DFT results

compound  space group  system  method  result
BiNa2Rb(110) surface  Fm-3m  film 16.9 angstroms in thickness  TASK  calculated lowest direct band-gap energy E_dir 1.403 eV
AuSrP(11-20) surface  P-6m2  film 4.3 angstroms in thickness  HSE06 hybrid DFT  calculated lowest direct band-gap energy E_dir 0.770 eV
BiScSr2O6(010) surface  P2_1/c  film 11.6 angstroms in thickness  HSE06 hybrid DFT  calculated lowest direct band-gap energy E_dir 2.779 eV
Sr2MgSb2  Cmc21  (110) surface, 9.2 Å film  DFT-LDA  calculated lowest direct band-gap energy E_dir 0.735 eV
Ag2BrI  P6_3mc  -  DFT-LDA  calculated lowest direct band-gap energy E_dir 0.875 eV
strontium hexafluorogermanate (SrGeF6)  R-3m  -  DFT (PBEsol)  calculated lowest direct band-gap energy E_dir 5.469 eV
boron monoselenide (BSe)  P-3m1  free-standing 2D crystal, 3 monolayers  DFT-LDA  calculated lowest direct band-gap energy E_dir 2.791 eV
BaZrN2  -  (100) film, about 10 Å thick, with Sr for the outermost Ba  vdW-DF3-opt1  calculated lowest direct band-gap energy E_dir 1.121 eV
AlB2P2As(100) surface  I-4m2  film 3.4 angstroms in thickness  GW (G0W0@r2SCAN)  calculated lowest direct band-gap energy E_dir 3.098 eV
cubic Cs2NaAlF6  Fm-3m  -  r2SCAN meta-GGA  calculated lowest direct band-gap energy E_dir 8.022 eV
SnSrS2(100) surface  P2_1/m  film 12.6 angstroms in thickness  HSE06 hybrid DFT  calculated lowest direct band-gap energy E_dir 1.698 eV
Rb5Cl4I  I4/mmm  -  TASK  calculated lowest direct band-gap energy E_dir 7.282 eV
Nb2ZrBaO8  P-3m1  -  HSE06 hybrid DFT  calculated lowest direct band-gap energy E_dir 5.701 eV
Na2BaSiSe4  I-42m  -  HSE12s  calculated lowest direct band-gap energy E_dir 3.160 eV; hole effective mass (harmonic mean over directions) 0.965 mₑ
AlCuSSe(010) surface  Cc  film 11.5 angstroms in thickness  HISS  calculated lowest direct band-gap energy E_dir 3.499 eV
InAl2NAs2  P3m1  (11-20) surface, 3.9 Å film  N12-SX  calculated lowest direct band-gap energy E_dir 2.501 eV
TaBa2N3(001) surface  C2/c  film 6.6 angstroms in thickness  rev-vdW-DF2  calculated lowest direct band-gap energy E_dir 1.493 eV
ZnCd4S5  -  (010)-oriented film, ~10 Å slab cut parallel to {110} of the cubic parent structure, with Se occupying the outermost S sites  HSEsol  calculated lowest direct band-gap energy E_dir 2.273 eV
Pb5SSe4(001) surface  I4/m  film 12.1 angstroms in thickness  HSE06 hybrid DFT  calculated lowest direct band-gap energy E_dir 1.696 eV
Ge2SeTe(11-20) surface  R3m  film 6.1 angstroms in thickness  vdW-DF3-opt2  calculated lowest direct band-gap energy E_dir 0.810 eV
cesium borohydride (CsBH4)  -  (001)-oriented film, roughly 14 angstroms thick, using the ordered phase's crystallographic axes, outermost hydrogen atoms replaced by chlorine  GW (G0W0@PBEsol)  calculated lowest direct band-gap energy E_dir 3.998 eV
Bi3AsSe3(010) surface  P2_1/m  film 4.2 angstroms in thickness  HSE12s  calculated lowest direct band-gap energy E_dir 1.298 eV
Rb2MgHF3  Immm  (100) surface, 8.1 Å film  HSE06 hybrid DFT  calculated lowest direct band-gap energy E_dir 4.601 eV
PdRb2SSe(100) surface  Cmc2_1  film 3.7 angstroms in thickness  HSE06 hybrid DFT  calculated lowest direct band-gap energy E_dir 1.499 eV